compound & space group & case & method & result \\
\hline
C4Br4S3 & P-1 & at 2 GPa & PET-MAD-S 1.6+D3(BJ) (machine-learned potential) & atomic volume 20 Å³/atom \\
tetragonal Ni2 Pd1 Ta3 & P4/mmm, tetragonal & - & SOGGA11 & E_f -0.2 eV per atom \\